compound & symmetry & case & measured & method & remark & formation energy from the elements [eV per atom] \\
\hline
ZrSiC2 & P3m1 & - & - & DFT-r2SCAN & doubtful: it includes the strain energy of another functional's geometry & -0.11 \\
ordered Mg0.25Cd0.25Zn0.5Se0.25S0.75 & Cm & - & - & DFT (LDA) & - & -0.91 \\
Sn3S2Se4 & C2/m & - & - & PBE+D3(BJ) & - & -0.43 \\
ordered In0.25Al0.75As0.25P0.25Sb0.5 & Cm & - & - & PBE+D3 & - & -0.27 \\
chlorargyrite (silver chloride) & - & - & formation enthalpy = -127.1 kJ/mol (298 K) & DFT-PBE & - & -0.45 \\
GST124 & R3m & sheet, 1L & - & SCAN & doubtful: it includes the strain energy of another functional's geometry & -0.06 \\
TiMo2NiGe8 & Pm & - & - & DFT-PBE & - & -0.15 \\
Al2BN3 & Cmc21 & - & - & DFT-PBEsol & - & -1.32 \\
alpha-silicon nitride & P31c & - & formation enthalpy = -828.9 kJ/mol (α) & WC & doubtful: it includes the strain energy of another functional's geometry & -1.35 \\
Nb2TaMoS4Se4 & - & sheet & - & SevenNet-l3i5 (machine-learned potential) & - & -0.90 \\
Mo4FeCoB4 & P4/m & - & - & PET-OMat-S (machine-learned potential) & - & -0.43 \\
Ge3Sn2SiN8 & Pm & - & - & DFT-PBE & - & 0.03 \\